Simulation summary

compound  space group  case  method  remark  result
ZnO (P63mc) with Sb on 2.78% of the Zn sites (1.2×10²¹ cm⁻³)  -  periodic array of neutral dopants, at the undoped r2SCAN lattice, site symmetry 3m, no spin-orbit coupling  LAK on r2SCAN geometries  not checked against measurements; another form is close in energy, and other methods may prefer it  mean energy of the Sb p level in the conduction band (above the valence band edge) 3.67 eV; bottom of the Sb p level in the conduction band (above the valence band edge) 3.52 eV; top of the Sb p level in the conduction band (above the valence band edge) 3.72 eV; filling of the Sb p level in the conduction band 0.0 %; share on Sb of the Sb p level in the conduction band 36 %
zinc telluride  F-43m  Mg in an interstitial position  r2SCAN+rVV10  -  QTAIM charge of the Mg atom with the defect in the +2 charge state 1.65 e